## intermetallic Ba2Au (space group I4/mcm), (100) facet, t_film = 7.8 Å
r2SCAN+rVV10 results
density of states within about 0.2 eV of the Fermi level: 0.799 states/eV per atom

## LaIrSb (space group P-62m)
HSE06 results
density of states within about 0.2 eV of the Fermi level: 0.446 states/eV per atom